Calculated properties

Compound	Case	Functional	Remark	Result
gas-phase abstraction Mo(N(CH3)2)4 + OH → Mo(CH3NCH2)(N(CH3)2)3 + H2O	-	PW6B95-D3(BJ)//ωB97X-D3(BJ)	the same calculation in ωB97M-V missed its lab check on activation energies; spin-contaminated; part of the path wasn't followed, so the barrier may be higher	activation enthalpy at 298 K (from separated reactants, doublet path) -156.0 kJ/mol
the gas-phase dissociative electron attachment e⁻ + PClBr2 → PClBr + Br⁻	-	PBE0-D3(BJ)//ωB97X-D3(BJ)	not checked against measurements	thermochemical threshold energy at 0 K -0.67 eV
T-phase (P42/nmc) ZrO2 (101) film with 6 layers of metal ions and vacuum on both sides	bare slab, Miller indices for a 3.6 × 3.6 × 5.2 Å cell	r²SCAN+rVV10	not checked against measurements	spacing between cation layers 1 and 2 (counted from the surface, mean of both faces) 2.906 Å; spacing between cation layers 2 and 3 (counted from the surface, mean of both faces) 2.950 Å; spacing between cation layers 3 and 4 (counted from the surface, mean of both faces) 2.951 Å
HfF4(100) with a single HfF4 unit added	reaction Hf* + F* + Al(CH3)3(g) → Hf(CH3)* + AlF(CH3)2(g) at the added Hf atom (originally bonded to 6 F), A = 1.52 nm² per surface cell	RPBE//r²SCAN+rVV10	not checked against measurements	reaction energy of the ligand's uptake 0.30 eV
bare Co(0001)	Cl atom (bonded to Hf, and to Co of the surface; one of 2 alike) of intact adsorbed HfCl4, coverage 1.19 per nm²	r²SCAN ΔSCF on r²SCAN+rVV10 geometries	its lab check passed, but had no case like this	core-level Cl 2p3/2 binding energy (from the Fermi level, calibrated to one measured line) 198.56 eV
amorphous Si3N4 with 4.3 NH2 and 4.3 NH per nm²	reaction [C2H3O2]* + MoO2Br2 → Br* + [C2H3O2]MoO2Br at a full inhibitor layer of acetic acid (bound by AcOH + NH2* → C2H3O2* + NH3; 4.3 per nm²), less one molecule per cell,, 1.16 nm² cell, gas at 10 Pa	transition-state theory on rev-vdW-DF2//r²SCAN+rVV10	not checked against measurements; from a constrained structure, not a true saddle; its edge-sharing tetrahedra may be unusually reactive; one patch of a glass that a learned potential made; the slab has a lower form; with estimated vibrations	log10 of the net rate per site in s⁻¹, ignoring competing reactions (250 °C) -9.6; log10 of the net rate per site in s⁻¹, ignoring competing reactions (400 °C) -7.6; log10 of the net rate per site in s⁻¹, ignoring competing reactions (550 °C) -6.4
gas-phase ion-pair formation e⁻ + 1-C4H8 → CH3CH2CHCH⁺ (rearranged) + H⁻ + e⁻	parent molecule: 1-butene	CCSD(T)//ωB97X-D3(BJ)	not checked against measurements	thermochemical threshold energy at 0 K 11.24 eV
MeOH adsorbed on fluorinated monoclinic HfO2(-111), with 18.3 F per nm²	molecular adsorbate, areal density 0.76 nm⁻²	RPBE-D3//r²SCAN+rVV10	not checked against measurements; the surface is metastable, as it has a lower form; a bond of the surface opens	adsorption energy (negative if bound) -0.87 eV
bare RuAl(110)	surface Ru atom (bonded to 6 Al and 4 Ru, and to Cl and Al of the adsorbate; 0.1 Å above the adsorbate-free surface's top heavy atom; one of 2 alike) beside intact adsorbed AlCl3, coverage 1.00 per nm²	PBEsol ΔSCF on r²SCAN+rVV10 geometries	its lab check passed, but had no case like this; its calibration, in a metal, may not carry over; at best metastable, as a reacted form is lower	core-level Ru 3d5/2 binding energy (from the Fermi level, calibrated to one measured line) 278.82 eV
monoclinic gallium sesquioxide	substitutional chlorine impurity at the oxygen site neighboring a substitutional beryllium impurity at the gallium site, charge 0, at a 4-fold site of Ga and a 3-fold site of O, Cs symmetry, atom: the defect's Be, with 3 O and 1 Cl as neighbours	r2SCAN meta-GGA	-	single-atom (Einstein) wavenumber (stiffest axis, with all other atoms held) 761 cm-1; single-atom (Einstein) wavenumber (middle axis, with all other atoms held) 693 cm-1; single-atom (Einstein) wavenumber (softest axis, with all other atoms held) 458 cm-1
H at the asymmetric 52.2° grain boundary (3 -4 0)/(2 -11 10) (Σ75) in bcc W	lowest arrangement found, 2.66 solute atoms per nm²	PBEsol + Landauer transport	the same calculation in r2SCAN missed its lab check on pure metals' clean boundaries	specific resistance added to the clean boundary's 0.015 fΩ m²; specific resistance 1.49 fΩ m²; mean electron reflection probability (incident from the (3 -4 0) grain) 56.8 %; mean electron reflection probability (incident from the (2 -11 10) grain) 57.4 %; Landauer conductance per area 0.3829 ×10¹⁵ S/m²
gas-phase dissociation NiCp(allyl)⁻ → Ni(allyl) + Cp⁻	-	ωB97M-V//ωB97X-D3(BJ)	not checked against measurements	dissociation energy at 0 K 2.44 eV